DFT results

Within SevenNet-l3i5 (machine-learned potential), Ga7 N2 P2 Sb3 [R3m, no. 160] is found to have a lowest optical phonon at the zone centre (negative if imaginary) of 26.22 cm⁻¹.
Cu5 Si1 [P-62m, no. 189] (-3% [11-20] uniaxial strain) was studied in DFT-HSE06, where its lowest optical phonon at the zone centre (negative if imaginary) equals 98.04 cm⁻¹.
Within DFT-r2SCAN, Au1 Ba2 Sr2 Zn1 [P-4m2, no. 115] is found to have a formation energy of -0.3 eV per atom.
B2Al4P3As3 [P3m1] was studied in mBEEF, where its hole mass (harmonic mean over directions) equals 0.372 m_e.
Within SevenNet-0+D3(BJ) (machine-learned potential), As1 Ga1 O3 [R3m, no. 160] is found to have a volume of 13 Å³ per atom.
CdZn2Te3 [P3m1] (at 1.5 GPa) was studied in DFT-r2SCAN, where its lowest optical phonon at the zone centre (negative if imaginary) equals 29.47 cm⁻¹.
Within r2SCANh, F4 Fe1 Li1 [Cmmm, no. 65] (+0.8% [100] uniaxial strain) is found to have a volume of 11 Å³ per atom.
Ba1 Co2 Ge2 [I4/mmm, no. 139] was studied in DFT-HSE06, where its volume equals 19 Å³ per atom.